1. Mo (110), bare, reaction Mo(CO)6 → Mo(CO)5* + CO* at a full inhibitor layer of hexanethiol (bound by HexSH → C6H13S* + ½ H2; 5.9 per nm²), at a gas pressure of 10 Pa, in a 1.54 nm² simulation cell: transition-state theory on optB88-vdW//r2SCAN+rVV10 (remark: not checked against measurements; a structure isn't fully relaxed; from a constrained structure, not a true saddle; the final products' energy is unknown; the inhibitors move aside, over an unknown barrier; the top may be a constrained point on the way into the layer; with estimated vibrations) log10 of the net rate per site in s⁻¹ at 150 °C, ignoring competing reactions -59.6, log10 of the net rate per site in s⁻¹ at 250 °C, ignoring competing reactions -48.3, log10 of the net rate per site in s⁻¹ at 350 °C, ignoring competing reactions -40.6
2. Ru (0001), bare, reaction Ru(tmm)(CO)3 → Ru(tmm)(CO)2* + CO* (Ru(tmm)(CO)3 = tricarbonyl(trimethylenemethane)ruthenium) at a full inhibitor layer of (dimethylamino)dimethyl(octyl)silane (bound by SiMe2(nOct)(NMe2) → SiC12H28N* + ½ H2; 1.9 per nm²), less one molecule per cell,, at a gas pressure of 10 Pa, in a 1.57 nm² simulation cell: transition-state theory on rev-vdW-DF2//r2SCAN+rVV10 (remark: not checked against measurements; from a constrained structure, not a true saddle; the rate leaves out the wait in a deeper state, so may be far too fast; the reference layer relaxed to a lower form; the top may be a constrained point on the way into the layer; with estimated vibrations) log10 of the net rate per site in s⁻¹ at 150 °C, ignoring competing reactions 1.0, log10 of the net rate per site in s⁻¹ at 250 °C, ignoring competing reactions 0.7, log10 of the net rate per site in s⁻¹ at 350 °C, ignoring competing reactions 0.4
3. W (110), bare, reaction ZrCp(NMe2)3 → Zr(C5H5)(NMe2)2* + NMe2* (ZrCp(NMe2)3 = (cyclopentadienyl)tris(dimethylamido)zirconium) at a full inhibitor layer of (dimethylamino)trimethylsilane (bound by SiMe3(NMe2) → SiC5H14N* + ½ H2; 2.0 per nm²), at a gas pressure of 10 Pa, in a 1.48 nm² simulation cell: transition-state theory on rev-vdW-DF2//r2SCAN+rVV10 (remark: not checked against measurements; a product has no bond to the surface, and might desorb; an unconfirmed saddle; the inhibitors move aside, over an unknown barrier; the product can fall back, so it assumes a further step that takes 1 s; with estimated vibrations) log10 of the net rate per site in s⁻¹ at 150 °C, ignoring competing reactions -32.8, log10 of the net rate per site in s⁻¹ at 250 °C, ignoring competing reactions -27.8, log10 of the net rate per site in s⁻¹ at 350 °C, ignoring competing reactions -25.3
4. bare Cu(111), reaction HfCp2Me2 → HfC11H13* + CH3* (HfCp2Me2 = bis(cyclopentadienyl)dimethylhafnium) at a full inhibitor layer of aniline (bound by aniline → C6H6N* + ½ H2; 5.4 per nm²), 1.48 nm² cell, gas at 10 Pa: transition-state theory on rev-vdW-DF2//r2SCAN+rVV10 (remark: not checked against measurements; a surface atom is drawn up, over an unknown barrier; from a constrained structure, not a true saddle; the final products' energy is unknown; the top may be a constrained point on the way into the layer; with estimated vibrations) log10 of the net rate per site in s⁻¹ at 150 °C, ignoring competing reactions -47.8, log10 of the net rate per site in s⁻¹ at 250 °C, ignoring competing reactions -39.1, log10 of the net rate per site in s⁻¹ at 350 °C, ignoring competing reactions -33.1
5. amorphous InGaZnO4 with 6.9 OH per nm², reaction Ru(dmbd)(CO)3 → RuC9H10O3* (in which its C bonds to the surface's O; Ru(dmbd)(CO)3 = tricarbonyl(2,3-dimethylbutadiene)ruthenium), 1.16 nm² cell, gas at 10 Pa: transition-state theory on optB88-vdW//r2SCAN+rVV10 (remark: r2SCAN+rVV10 missed its lab check on sticking probabilities; one patch of a glass that a learned potential made; the product can fall back, so it assumes a further step that takes 1 s; the slab has a lower form; with estimated vibrations) log10 of the net rate per site in s⁻¹ at 150 °C, ignoring competing reactions -8.0, log10 of the net rate per site in s⁻¹ at 250 °C, ignoring competing reactions -9.5, log10 of the net rate per site in s⁻¹ at 350 °C, ignoring competing reactions -10.4, log10 of the net rate per site in s⁻¹ at 450 °C, ignoring competing reactions -11.1
6. amorphous SiO₂ with 4.1 OH per 100 Å² of surface, reaction O-[C3H9Si]* + Ni(dmap)2 → O-Ni(dmap)* + [C3H9Si]dmap (Ni(dmap)2 = bis(1-dimethylamino-2-propoxo)nickel) at a full inhibitor layer of (dimethylamino)trimethylsilane (bound by SiMe3(NMe2) + H* → SiC3H9* + C2H7N; 2.8 per nm²), at a gas pressure of 10 Pa, in a 1.45 nm² simulation cell: transition-state theory on r2SCAN+rVV10 (remark: not checked against measurements; a higher saddle may lie on the way; crowded by its periodic images; one patch of a glass that a learned potential made; the slab has a lower form; with estimated vibrations) log10 of the net rate per site in s⁻¹ at 150 °C, ignoring competing reactions -30.5, log10 of the net rate per site in s⁻¹ at 250 °C, ignoring competing reactions -25.7, log10 of the net rate per site in s⁻¹ at 350 °C, ignoring competing reactions -22.4
7. amorphous HfO₂ with 6.7 OH per 100 Å² of surface, reaction O-[C2H6ClSi]* + HfCl4 → O-HfCl3* + [C2H6ClSi]Cl at a full inhibitor layer of dichlorodimethylsilane (bound by SiMe2Cl2 + H* → SiC2H6Cl* + HCl; 3.3 per nm²), less one molecule per cell,, at a gas pressure of 10 Pa, in a 1.19 nm² simulation cell: transition-state theory on rev-vdW-DF2//r2SCAN+rVV10 (remark: not checked against measurements; an unconfirmed saddle; one patch of a glass that a learned potential made; other bonds change too; with estimated vibrations) log10 of the net rate per site in s⁻¹ at 150 °C, ignoring competing reactions -11.0, log10 of the net rate per site in s⁻¹ at 250 °C, ignoring competing reactions -9.0, log10 of the net rate per site in s⁻¹ at 350 °C, ignoring competing reactions -7.7
8. bare amorphous Al2O3, reaction [C6H5N]H* + Ru(EtCp)2 → [C6H5N]Ru(EtCp)* + EtCpH (Ru(EtCp)2 = bis(ethylcyclopentadienyl)ruthenium) at a full inhibitor layer of aniline (bound by aniline → C6H6N* + H*; 2.7 per nm²), less one molecule per cell,, 1.11 nm² cell, gas at 10 Pa: transition-state theory on rev-vdW-DF2//r2SCAN+rVV10 (remark: not checked against measurements; crowded by its periodic images; one patch of a glass that a learned potential made; with estimated vibrations) log10 of the net rate per site in s⁻¹ at 150 °C, ignoring competing reactions -30.6, log10 of the net rate per site in s⁻¹ at 250 °C, ignoring competing reactions -24.9, log10 of the net rate per site in s⁻¹ at 350 °C, ignoring competing reactions -21.0
9. clean (100)-oriented TiN surface, reaction MoCl5 → MoCl4* + Cl* at a full inhibitor layer of methanesulfonic acid (bound by MeSO3H → CH3SO3* + ½ H2; 5.6 per nm²), at a gas pressure of 10 Pa, in a 1.78 nm² simulation cell: transition-state theory on optB88-vdW//r2SCAN+rVV10 (remark: not checked against measurements; from a constrained structure, not a true saddle; the adsorbed precursor is ionized, so this holds only at about one per cell; the final products' energy is unknown; with estimated vibrations) log10 of the net rate per site in s⁻¹ at 250 °C, ignoring competing reactions -36.1, log10 of the net rate per site in s⁻¹ at 400 °C, ignoring competing reactions -28.6, log10 of the net rate per site in s⁻¹ at 550 °C, ignoring competing reactions -23.8
10. bare cubic TaN(100), distorted, reaction Ta(NMe2)5 → Ta(NMe2)4* + NMe2* (Ta(NMe2)5 = pentakis(dimethylamido)tantalum) at a full inhibitor layer of acetic acid (bound by AcOH → C2H3O2* + ½ H2; 5.2 per nm²), less one molecule per cell,, 1.54 nm² cell, gas at 10 Pa: transition-state theory on optB88-vdW//r2SCAN+rVV10 (remark: not checked against measurements; a product has no bond to the surface, and might desorb; from a constrained structure, not a true saddle; its electronic state is in doubt; the ideal slab's distortion is peculiar to this cell; the product can fall back, so it assumes a further step that takes 1 s; with estimated vibrations) log10 of the net rate per site in s⁻¹ at 150 °C, ignoring competing reactions -12.3, log10 of the net rate per site in s⁻¹ at 250 °C, ignoring competing reactions -11.0, log10 of the net rate per site in s⁻¹ at 350 °C, ignoring competing reactions -10.5
11. hydroxylated wurtzite ZnO(0001) (5.6 bridging OH/nm²), reaction [C4H9S]* + Hf(NMe2)4 → NMe2* + [C4H9S]Hf(NMe2)3 (Hf(NMe2)4 = tetrakis(dimethylamido)hafnium) at a full inhibitor layer of butanethiol (bound by BuSH + OH* → C4H9S* + H2O; 5.5 per nm²), at a gas pressure of 10 Pa, in a 1.44 nm² simulation cell: transition-state theory on r2SCAN+rVV10 (remark: not checked against measurements; from a constrained structure, not a true saddle; the final products' energy is unknown; the polar slab has an unscreened field; with estimated vibrations) log10 of the net rate per site in s⁻¹ at 150 °C, ignoring competing reactions -79.5, log10 of the net rate per site in s⁻¹ at 250 °C, ignoring competing reactions -65.7, log10 of the net rate per site in s⁻¹ at 350 °C, ignoring competing reactions -56.4
12. NH₂/H-terminated Si(100)-(2×1) (one of each per dimer, all NH₂ on the same side of the dimer row), reaction N-H* + MoO2Cl2 → N-MoOCl2(OH)* at a full inhibitor layer of butanethiol (bound by BuSH + NH2* → C4H9S* + NH3; 3.4 per nm²), less one molecule per cell,, at a gas pressure of 10 Pa, in a 1.18 nm² simulation cell: transition-state theory on HSE06-D3(BJ)//r2SCAN+rVV10 (remark: not checked against measurements; the product can fall back, so it assumes a further step that takes 1 s; with estimated vibrations) log10 of the net rate per site in s⁻¹ at 250 °C, ignoring competing reactions -10.0, log10 of the net rate per site in s⁻¹ at 400 °C, ignoring competing reactions -10.5, log10 of the net rate per site in s⁻¹ at 550 °C, ignoring competing reactions -11.2
13. amorphous MoO₃ with 4.1 OH/nm² (native-oxide model for Mo) after O-H* + MoO₂Br₂ → O-MoO₂Br* + HBr, reaction MoO2Br* + H2 → (MoO2Br·H2)* (with its H-H bond parted), at a gas pressure of 10 Pa, in a 1.46 nm² simulation cell: transition-state theory on HSE06-D3(BJ)//r2SCAN+rVV10 (remark: not checked against measurements; a structure isn't fully relaxed; one patch of a glass that a learned potential made; the path was followed in a higher electronic state; the precursor's own reaction is doubtful; with estimated vibrations) log10 of the net rate per site in s⁻¹ at 150 °C, ignoring competing reactions -18.5, log10 of the net rate per site in s⁻¹ at 250 °C, ignoring competing reactions -14.5, log10 of the net rate per site in s⁻¹ at 350 °C, ignoring competing reactions -11.8, log10 of the net rate per site in s⁻¹ at 450 °C, ignoring competing reactions -9.8
14. Ge(100)-2×1:H, with a single H on every dimer atom, reaction MoO2Cl2 → MoO2Cl* + Cl*, at a gas pressure of 10 Pa, in a 1.28 nm² simulation cell: transition-state theory on r2SCAN+rVV10 (remark: this method missed its lab check on sticking probabilities; a lower path may exist; the product can fall back, so it assumes a further step that takes 1 s; with estimated vibrations) log10 of the net rate per site in s⁻¹ at 150 °C, ignoring competing reactions -16.3, log10 of the net rate per site in s⁻¹ at 250 °C, ignoring competing reactions -14.7, log10 of the net rate per site in s⁻¹ at 350 °C, ignoring competing reactions -14.5, log10 of the net rate per site in s⁻¹ at 450 °C, ignoring competing reactions -14.3
15. hydroxylated monoclinic ZrO2(-111), with 4.5 bridging OH per nm², carrying the product of O-H* + MoO2(acac)2 → O-MoO2(acac)* + Hacac, reaction MoO2(acac)* + H2 → MoHO2* + Hacac, 1.33 nm² cell, gas at 10 Pa: transition-state theory on optB88-vdW//r2SCAN+rVV10 (remark: not checked against measurements) log10 of the net rate per site in s⁻¹ at 150 °C, ignoring competing reactions -13.6, log10 of the net rate per site in s⁻¹ at 250 °C, ignoring competing reactions -10.5, log10 of the net rate per site in s⁻¹ at 350 °C, ignoring competing reactions -8.3, log10 of the net rate per site in s⁻¹ at 450 °C, ignoring competing reactions -6.8
16. a-Si₃N₄ (4.3 NH₂/nm², 4.3 NH/nm²) after the reaction N-H* + WF₆ → N-WF₅* + HF, reaction WF5* + H2 → WHF4* + HF, at a gas pressure of 10 Pa, in a 1.16 nm² simulation cell: transition-state theory on optB88-vdW//r2SCAN+rVV10 (remark: not checked against measurements; its edge-sharing tetrahedra may be unusually reactive; one patch of a glass that a learned potential made; the precursor's own reaction is doubtful; the slab has a lower form) log10 of the net rate per site in s⁻¹ at 150 °C, ignoring competing reactions -13.9, log10 of the net rate per site in s⁻¹ at 250 °C, ignoring competing reactions -10.2, log10 of the net rate per site in s⁻¹ at 350 °C, ignoring competing reactions -7.7, log10 of the net rate per site in s⁻¹ at 450 °C, ignoring competing reactions -6.0